Calculated properties

- Na3AgBr3I (Pm-3m): PBE0 Hill-averaged shear modulus GH 10.94 GPa, Hill-averaged Young's modulus 28.27 GPa, elastic stiffness constant C11 41.80 GPa, elastic stiffness constant C12 13.15 GPa, elastic stiffness constant C44 9.12 GPa, highest zone-center phonon frequency of the computed cell 191.7 1/cm